| compound | symmetry | system | functional | result |
|---|---|---|---|---|
| (11-20)-oriented Fe4Ni surface | R-3m, No. 166 | - | DFT-r2SCAN | γ_surf 2.39 J m-2 |
| calcite-type AlBO3 | - | - | r2SCAN+rVV10 | mass density 3.62 g/cc; energy above the convex hull of competing phases -21 meV per atom; cohesive energy (E_coh) 6.73 eV atom⁻¹ |
| TaS3 | C2/m | - | r2SCAN+rVV10 | E_exfol 20.31 meV/Å² |
| Ba24TaW6ReO48 | Fm-3m, No. 225 | spin-paired calculation | DFT-HSE06 | mass density 6.63 g/cc |